Calculated properties

DFT-r2SCAN run on calcium manganese iridium oxide Ca₂MnIrO₆ (C2/m), Mössbauer signal from 193Ir nuclei finished: Ir Mössbauer ΔEQ = -3.01 mm/s, principal EFG component Vzz at the Ir site = -19.5 ×10²¹ V/m², iridium electric field gradient (EFG) asymmetry parameter = 0.09
r2SCAN+U shifted to the HSE06 gap run on Ce₃CI₅ (P1̄) finished: direct absorption edge (α = 10 μm⁻¹) = 1.64 eV
HSE06+SOC run on Al₀.₅In₀.₅P/AlAs₀.₆₈₇₅P₀.₁₈₇₅Sb₀.₁₂₅ interface, pseudomorphic on GaAs(110) (remark: the electron barrier from the first layer into the second and hole barrier from the first layer into the second missed their lab checks) finished: conduction-band offset (second layer minus the first layer) = -0.156 eV
DFT-r2SCAN run on Ba5Ge2Bi (I4/mcm) finished: E_form = -0.8 eV per atom
DFT-r2SCAN run on In₃Sn₂ intermetallic (R3̄m) finished: E above hull = 111 meV/atom
PBE0 run on ZrSiO4 (I41/amd), F on O's site next to F on O's site (remark: the host may rearrange around F_O–F_O(-1)) finished: ε(2-/-) − Ev = 6.64 eV
DFT-r2SCAN run on Sc₂IrPdGa₄ intermetallic (Amm2), Mössbauer signal from 193Ir nuclei finished: Ir Mössbauer ΔEQ = 1.84 mm/s, principal EFG component Vzz at the Ir site = 11.9 ×10²¹ V/m², iridium electric field gradient (EFG) asymmetry parameter = 0.13
r2SCAN+rVV10 run on Ba2NiIrSi2 (P-4m2) finished: principal EFG component Vzz at the Ir site = -4.05 ×10²¹ V/m², iridium electric field gradient (EFG) asymmetry parameter = 0.00, Ir quadrupolar coupling magnitude = 79.9 MHz, highest nuclear quadrupole resonance frequency of iridium = 40.0 MHz
DFT-r2SCAN run on Ca₂PtAu₂ intermetallic (C2/m) finished: principal EFG component Vzz at the Pt site = 13.9 ×10²¹ V/m², platinum electric field gradient (EFG) asymmetry parameter = 0.69
DFT-r2SCAN run on KZn₂BO₃Cl₂ (R32), at 300 K finished: four-phonon percentage of the total scattering rate of heat-carrying phonons = 17, Wigner coherence term as a percentage of total κL = 13
r2SCAN+rVV10 run on Ba4AsP (P4/mmm) finished: E_form = -1.1 eV per atom
r2SCAN with HSE06 band edges run on Ba3Y2O6 (I4/mmm), interstitial O, in the growth that favours it most (remark: further charges may be stable) finished: defect formation energy of the 0 charge state for EF at the valence band edge = 0.56 eV
r2SCAN+rVV10 run on Ia3̄d Y₃Al₅O₁₂ (110) deposited on Pa3̄ ZnSe₂ (110) finished: interfacial work of separation = 1.09 J m⁻², interfacial dipole energy = -1.29 eV
r2SCAN+rVV10 run on cesium lead mercury bromide CsPb₂HgBr₈ (P1̄) finished: principal EFG component Vzz at the Hg site = -32.6 ×10²¹ V/m², mercury electric field gradient (EFG) asymmetry parameter = 0.37, Hg quadrupolar coupling magnitude = 305 MHz, highest nuclear quadrupole resonance frequency of mercury = 156 MHz
r2SCAN+SOC run on TaCoIrPt intermetallic (Pmmm) finished: magnetic anisotropy energy density = 3.09 MJ/m³, MCA energy = 1.1 meV per magnetic atom
r2SCAN+rVV10 run on AgIn2PSe2 (I-4m2) finished: u_rms,∥c(Se, 298 K) = 0.132 angstrom, u_rms,⊥c(Se, 298 K) = 0.155 angstrom
DFT-r2SCAN run on barium indium nitride Ba₆In₅N (R3̄c) finished: unscreened plasma frequency = 0.67 eV, √⟨v_F²⟩ = 1.81 ×10⁵ m/s, ρλ = 224 ×10⁻¹⁶ Ω m², minimum plasma frequency = 0.66 eV, maximum Drude plasma frequency = 0.68 eV, ρλ along the most favorable axis = 220 ×10⁻¹⁶ Ω m²
r2SCAN+rVV10 run on gold indium telluride AuIn₂Te (R3̄m) finished: principal EFG component Vzz at the Au site = 2.82 ×10²¹ V/m², gold electric field gradient (EFG) asymmetry parameter = 0.01, Au quadrupolar coupling magnitude = 37.3 MHz, highest nuclear quadrupole resonance frequency of gold = 18.7 MHz
r2SCAN+rVV10 run on BaSrIr intermetallic (P2₁/m) finished: total magnetic moment per atom = 0.0 μB/atom
DFT-r2SCAN run on Ni₁₅PtZn₄ intermetallic (P4/mmm) finished: principal EFG component Vzz at the Pt site = 1.95 ×10²¹ V/m², platinum electric field gradient (EFG) asymmetry parameter = 0.00
r2SCAN with HSE06 band edges run on gallium arsenide GaAs, Pd-for-Ga substitution (Pd_Ga) finished: ε(2-/-) − Ev = 1.07 eV, Ec − ε(2-/-) = 0.28 eV
DD-RSH-CAM run on La3SbO3 (C2/m), O vacancy, site 4i at 0.31 0 0.59 finished: ε(0/+) − Ev = 0.68 eV, Ec − ε(0/+) = 0.73 eV, ε(-/0) − Ev = 0.75 eV, Ec − ε(-/0) = 0.67 eV, ε(2-/-) − Ev = 1.11 eV, Ec − ε(2-/-) = 0.31 eV
r2SCAN+SOC run on Hf₃Fe₂In intermetallic (P4/mmm) finished: In orbital moment for magnetization along the c axis = 0.003 μ_B, orbital moment per In atom (M ∥ a) = -0.002 μ_B
r2SCAN+rVV10 run on HgAs2Cl6 (C2/c) finished: principal EFG component Vzz at the Hg site = -45.4 ×10²¹ V/m², mercury electric field gradient (EFG) asymmetry parameter = 0.00, Hg quadrupolar coupling magnitude = 425 MHz, highest nuclear quadrupole resonance frequency of mercury = 212 MHz
r2SCAN with HSE06 band edges run on tetragonal BaAgSeF (P4/nmm, tetragonal), Nd substituting for Ag, optimal growth conditions for forming the defect finished: defect formation energy of the +2 charge state for EF at the valence band edge = 0.41 eV
r2SCAN+rVV10 run on I41md NbAs(001) on Pnma NiSi(001) (remark: the work of separation and contact potential missed their lab checks) finished: interfacial work of separation = 2.31 J m⁻², contact potential difference = -0.16 eV
r2SCAN+SOC run on ZnCrO3 (C2/c) finished: magnetic anisotropy energy density = 0.018 MJ/m³, MCA energy = 0.0058 meV per magnetic atom
DFT-r2SCAN run on Ca2GeO4 (Fddd) finished: effective mass of the hole polaron = 6.1 m₀
r2SCAN+SOC run on Bi2GeSe4 (R-3m) (remark: The undoped crystal's own electrons and holes change the coefficient by 10 μV/K or more up to 10¹⁹ per cm³ at 600 K and up to 10²⁰ at 900 K, and the second set's often at heavier doping and lower temperature too. Those values hang on the gap, and on giving electrons and holes the same relaxation time. r2SCAN usually makes a gap too narrow. HSE06 gives these bands a gap of 0.33 eV) finished: Seebeck coefficient along a at zero doping and T = 900 K = -10 uV/K
DFT-r2SCAN run on Ba₂PdAu₄Ga₃ intermetallic (P4̄m2) finished: barium electric field gradient (EFG) asymmetry parameter = 0.05
r2SCAN with HSE06 band edges run on ordered Hg₀.₅Cd₀.₅O (R3̄m), native Hg interstitial (Hgᵢ), in equilibrium with the phases into which the crystal would decompose (remark: further charges may be stable) finished: formation energy with the Fermi level at midgap = 2.17 eV
DFT-r2SCAN run on Pa₂Os₂In intermetallic (P4/mbm) finished: principal EFG component Vzz at the Os site = 22.7 ×10²¹ V/m², osmium electric field gradient (EFG) asymmetry parameter = 0.44, Os quadrupolar coupling magnitude = 473 MHz, highest nuclear quadrupole resonance frequency of osmium = 244 MHz